First-principles data

With DFT (r²SCAN+U), we obtain for ferrous pseudobrookite (iron dititanate) (start: r²SCAN+U) a band gap of the r2SCAN+U starting point for G0W0 of 1.08 eV.
With DFT (r²SCAN+U), we obtain for Y₂MnFeO₆ in P2₁/c, no. 14 (start: r²SCAN+U) a band gap of the r2SCAN+U starting point for G0W0 of 1.08 eV.
With DFT (r²SCAN+U), we obtain for Li₄Ni₃Fe(PO₄)₄ in Pm, no. 6 (start: r²SCAN+U) a band gap of the r2SCAN+U starting point for G0W0 of 2.24 eV.
With DFT (r²SCAN+U), we obtain for calcite-type vanadium borate (start: r²SCAN+U) a band gap of the r2SCAN+U starting point for G0W0 of 1.04 eV.
With DFT (r²SCAN+U), we obtain for V₃MoO₆ in R3, no. 146 (start: r²SCAN+U) a band gap of the r2SCAN+U starting point for G0W0 of 0.72 eV.
Calculations on ferberite (iron tungstate) (start: r²SCAN+U) with DFT (r²SCAN+U) yield a band gap of the r2SCAN+U starting point for G0W0 of 1.49 eV.